crystal & symmetry & case & theory & remark & result \\
\hline
Zr2Pt9Sn & P4/mmm & neutral Pt vacancy (site 2 of 4), 24-atom cell, from the pure elements & MACE-MPA-0 (machine-learned potential) & - & formation energy E$_f$ 2.0 eV \\
Ru$_3$Nb$_2$Ti & No. 123 & - & HSE & doubtful: it includes the strain energy of another functional's geometry & ΔE$_f$ -0.5 eV atom⁻¹ \\
CaCsHF$_2$ & No. 123 & Na at the Ca position, 1 in 6 & optB88-vdW & doubtful: the moment doesn't fit the electron count, so bands are partly filled on this k-mesh & total spin moment per cell 0.789 μ_B; largest atomic spin magnetic moment 0.243 μ_B \\
SbAs$_3$Ag$_4$Se$_8$ & No. 166 & - & GGA-PBEsol & doubtful: the cell and its end members may not have kept one structure & energy relative to the composition-weighted average of SbAgSe$_2$ and AsAgSe$_2$ in their R$\bar{3}$m forms 7.247 meV atom⁻¹ \\